[rVV10] Mn1 Nb1 Se3 in P21/m, monoclinic: mean bond length between the Nb site and its 7 nearest neighbours = 2.743 angstrom